compound & case & theory & remark & result \\
\hline
non-crystalline SiOCN with 11 atom % H (represented by Si$_{40}$O$_{40}$N$_{18}$C$_{10}$H$_{14}$) & reaction Si-C + HBr → Si-Br + H-C of one molecule with one Si-C bond, at one 1.88 Å bond picked as typical, with the attacked Si bonded to 2 O, 1 N and 1 C, and the leaving C to 2 H and 2 Si at angles of 106°, 106° and 129° to the bond, in the product & r2SCAN+rVV10 & the glass is a bond-switching model & Bader charge on Si at the site of attack 3.04 e; QTAIM charge of the leaving C atom -0.74 e; Bader effective charge of the Br atom originating from the molecule -0.66 e; net Bader charge on the transferring H -0.09 e \\
an O vacancy in amorphous In-Ti oxide (In:Ti = 5:1) & mean over sites, Fermi level at the conduction band minimum, against ½O2 & DFT (r2SCAN) & a learned potential made the glass; not checked against measurements; single trapped electrons weren't searched, and may be lower in hybrids; some of its traps are shallow in r2SCAN, and may ionise in a larger cell & E$_{f}$ (q = 0) 3.66 eV \\